GW (G0W0 from r2SCAN) predicts that KBaNbO4 in P4/nmm (start: r²SCAN) has a calculated band gap of 3.39 eV. HSE06 gives CuMn2LiAs2 in P42/nmc, no. 137 a calculated band gap of 1.09 eV. r2SCAN gives TcZr6Sb2 in P-62m, no. 189 a calculated band gap of 0.00 eV. HSE06 gives Cu2CaTe2 in P-3m1, no. 164 a calculated band gap of 1.85 eV. HSE06 predicts that CuWO6As in Pnma, no. 62 has a calculated band gap of 2.69 eV. DD-r2SCANH with spin-orbit coupling predicts that Al2Ga3P3S3 in Pmm2, no. 25 has a calculated band gap of 3.01 eV. HSE06 predicts that BaGe in Cmcm, no. 63 has a calculated band gap of 0.00 eV. PBEsol gives ZnPdMg in P4/nmm, no. 129 a calculated band gap of 0.00 eV.